Simulation summary

compound, space group, system, theory, remark, formation enthalpy [eV]
Y4PtGa3, #8, "Ga_i (q = 0), 32-atom simulation cell, with respect to the elemental phases", DFT-PBEsol, doubtful: it relaxed to a cell whose proportions differ from the given one's by over 8%, 0.47
CdHgSe2, #122, "Cd_i (q = 0), 32-atom simulation cell, with respect to the elemental phases", MS1, doubtful: it includes the strain energy of another functional's geometry, 1.11
NiN2S2, #12, "Va_N (q = 0), 35-atom simulation cell, with respect to the elemental phases", PET-OMat-S (machine-learned potential), doubtful: it includes the strain energy of another functional's geometry, 2.24
Ta2SiGe, #25, "Ta_Si (q = 0), 32-atom simulation cell, with respect to the elemental phases", DFT-r2SCAN, -, 0.76
SnGe7SeTe7, #1, "Va_Ge (q = 0) (site 4 of 7), 32-atom simulation cell, with respect to the elemental phases", PET-OMAD-S (machine-learned potential), -, 0.16
Mg3Cd3S5Se, Pm, "neutral Cd vacancy (next to 3 S and 1 Se), 24-atom cell, from the pure elements", DFT (LDA), doubtful: it includes the strain energy of another functional's geometry, 4.12
Ni4ZnO8, #166, "Va_O (q = 0) (3-fold site), 26-atom simulation cell, with respect to the elemental phases", DFT-r2SCAN, not the ground state, 1.78
Nb4Pt, #69, "Nb_Pt (q = 0), 35-atom cell, Nb-rich growth conditions", DFT-HSE06, doubtful: it includes the strain energy of another functional's geometry, -0.26
Ta4Nb4CN3, #156, "O_i (q = 0), 48-atom simulation cell, with respect to the elemental phases", DFT-r2SCAN, -, -2.76
Sc2VRh5B2, #127, "neutral antisite vanadium on the rhodium sublattice (14-fold site), 40-atom simulation cell, with respect to the elemental phases", DFT-r2SCAN, doubtful, 1.06
Ti3Ir2NiInAl2, Amm2, "neutral Ni-on-Ir antisite, 27-atom cell, from the pure elements", DFT-PBEsol, -, 1.11
CsLiTlBi, R3m, "neutral Li vacancy, 32-atom cell, from the pure elements", SG4, doubtful: it includes the strain energy of another functional's geometry, 1.11
In3Ga2Al3P8, #6, "P_i (q = 0), 32-atom simulation cell, with respect to the elemental phases", DFT (LDA), doubtful: it includes the strain energy of another functional's geometry, 2.68
Ba3InSe4Cl, #140, "Li_i (q = 0), 36-atom simulation cell, with respect to the elemental phases", PET-OMat-S+D3(BJ) (machine-learned potential), -, -0.32
Ti2Sn3SSe9, #1, "Va_Se (q = 0) (site 7 of 9), 30-atom simulation cell, with respect to the elemental phases", rVV10, -, 0.75
Ca2MnRh3, R-3m, "neutral Mn-on-Rh antisite, 36-atom cell, from the pure elements", MACE-MPA-0 (machine-learned potential), -, 0.96
WMo3Cu2Al10, Cmmm, "neutral Cu vacancy, 32-atom cell, from the pure elements", DFT-PBEsol, -, 1.53
Ni3In7, #229, "Va_In (q = 0) (4-fold site), 40-atom cell, Ni-rich growth conditions", DFT-HSE06, doubtful: it includes the strain energy of another functional's geometry, 1.86
HfSe5, Cmcm, "neutral Se vacancy (6-fold site), 36-atom cell, Hf-rich", rev-vdW-DF2, -, 0.68
Hf2SeTe3, #164, "Hf_i (q = 0), 36-atom simulation cell, with respect to the elemental phases", HSE06+D3(BJ), doubtful: it includes the strain energy of another functional's geometry, -0.54
Ba2MgB2S6, #12, "Va_B (q = 0), 33-atom simulation cell, with respect to the elemental phases", DFT-PBEsol, -, 3.01
AgCu6, R-3, "neutral Cu-on-Ag antisite, 28-atom cell, Cu-rich", DFT-PBEsol, -, 0.11
Nb6Mn3O11, #164, "Nb_i (q = 0), 40-atom simulation cell, with respect to the elemental phases", r2SCAN+rVV10, not the ground state; doubtful: it includes the strain energy of another functional's geometry, 2.48
Y2AgGa9, #123, "Va_Ga (q = 0) (site 3 of 4), 24-atom simulation cell, with respect to the elemental phases", DFT-r2SCAN, -, 0.57